Computed values

## Cs2CuAuI6 (I4/mmm), (100) surface, 4.0 Å film
r²SCAN results
CBM depth below vacuum: 5.02 eV

## SnPo (F-43m), (110) surface, 12.7 Å film
HSE06 results
CBM depth below vacuum: 4.23 eV

## NaNiO<sub>2</sub> (sodium nickel dioxide) (P2<sub>1</sub>/c, monoclinic), (110)-oriented surface, 11.7 Å film
r²SCAN+rVV10 results
CBM depth below vacuum: 4.04 eV

## SrPdF<sub>6</sub> (R-3m, rhombohedral), (11-20)-oriented surface, 14.5 Å film
TASK results
CBM depth below vacuum: 6.47 eV

## Cs<sub>3</sub>NaTe<sub>4</sub> (Immm, orthorhombic), (010)-oriented surface, 6.5 Å film
r²SCAN+D3(BJ) results
CBM depth below vacuum: 1.66 eV

## NaLi<sub>2</sub>CrO<sub>4</sub> (I-42m, tetragonal), (100)-oriented surface, 12.5 Å film
HSE06 results
CBM depth below vacuum: 4.48 eV

## KCaBrI<sub>2</sub> (P2<sub>1</sub>/m, monoclinic), (010)-oriented surface, 9.2 Å film
HSE06 results
CBM depth below vacuum: 2.06 eV

## Mg2MnCl6, sheet
r²SCAN results
CBM depth below vacuum: 3.76 eV

## Rb<sub>2</sub>TiCl<sub>4</sub>Br<sub>2</sub> (I4/mmm, tetragonal), (101)-oriented surface, 11.7 Å film
r²SCAN+D3(BJ) results
CBM depth below vacuum: 4.53 eV

## Cs2CeCl6(0001) surface (P-3m1), 18.0 Å slab
GGA-PBEsol results
CBM depth below vacuum: 5.18 eV

## InAl<sub>4</sub>P<sub>4</sub>As (R3m, rhombohedral), (11-20)-oriented surface, 5.9 Å film
HISS results
CBM depth below vacuum: 4.81 eV

## NaLiTe (P4/nmm), (100) surface, 13.4 Å film
GGA-PBEsol results
CBM depth below vacuum: 2.59 eV

## Cs2AgCl7 (I4/mmm), (010) surface, 3.8 Å film
HSE06 results
CBM depth below vacuum: 5.64 eV

## Rb2ZrCl2I4 (C2/m), (001) surface, 6.4 Å film
sX-LDA results
CBM depth below vacuum: 3.92 eV

## MgLaNO (Pca2<sub>1</sub>, orthorhombic), (100)-oriented surface, 11.4 Å film
r²SCAN results
CBM depth below vacuum: 1.67 eV

## BeCdSe<sub>2</sub> (Pmc2<sub>1</sub>, orthorhombic), (010)-oriented surface, 20.9 Å film
HSE06 results
CBM depth below vacuum: 3.32 eV

## Si4CGe3 (I-42m), (100) surface, 13.1 Å film
GGA-PBEsol results
CBM depth below vacuum: 4.72 eV

## In<sub>2</sub>GaP<sub>2</sub>As (Cm, monoclinic), (010)-oriented surface, 10.2 Å film
HSE06 results
CBM depth below vacuum: 3.89 eV

## CsZnAs (C2/m, monoclinic), (010)-oriented surface, 4.2 Å film
GGA-PBEsol results
CBM depth below vacuum: 3.10 eV

## Ca<sub>2</sub>PbBr<sub>6</sub>, neutral Pb-on-Ca antisite in a sheet, 27-atom cell
HSE06 results
CBM depth below vacuum: 3.32 eV

## Fe<sub>2</sub>P<sub>2</sub>O<sub>7</sub> (iron(II) diphosphate) (C2/m, monoclinic), (010)-oriented surface, 12.0 Å film
r²SCAN results
CBM depth below vacuum: 3.76 eV

## RbHg<sub>2</sub>InTe<sub>4</sub> (I222, orthorhombic), (010)-oriented surface, 8.8 Å film
HSE06 results
CBM depth below vacuum: 3.36 eV

## Bi<sub>2</sub>STeI<sub>2</sub>, neutral vacancy on the Bi sublattice (next to 3 I, 2 S and 1 Te) in a sheet, 36-atom cell
AM05 results
remark: doubtful
CBM depth below vacuum: 5.10 eV

## FeSb2O6, (100) film, about 9 Å thick, with S for the outermost O
LDA results
CBM depth below vacuum: 5.57 eV